First-principles data

We ran derived from Berry phases under strain for piezoelectricity (r²SCAN, with HSE06's ε∞) on Ag$_{2}$MnSiS$_{4}$ (No. 82) and found that its piezoelectric sensing figure of merit of a clamped film is 6.2 GV/m.
When CuZnW$_{2}$O$_{8}$ (No. 2) is calculated with r2SCAN meta-GGA (remark: the magnetic order is undecided), the maximum atomic magnetic moment μ$_{max}$ is 0.70 μB, the spontaneous magnetization is 0.09 T and the energetic preference for ferromagnetism over the lowest-lying alternative ordering is -1 meV per magnetic atom.
When ScAsO$_{3}$ (No. 160) is calculated with r2SCAN meta-GGA, the maximum thickness-extensional electromechanical coupling k_t² is 7.5 %, the largest d$_{33}$ over all crystal orientations is 13.6 pC/N, the max. clamped-film piezoelectric constant e31,f is 0.70 C/m2, the piezoelectric voltage coefficient g$_{33}$ along the direction of its maximum is 139.8 mV m/N, the hydrostatic piezoelectric charge coefficient is 4.31 pC/N and the algebraically smallest principal piezoelectric strain constant under a polar-axis field is 1.2 pC/N.
When In$_{3}$O$_{3}$(BO$_{3}$) (No. 8) is calculated with r2SCAN meta-GGA, the bulk modulus B is 146 GPa.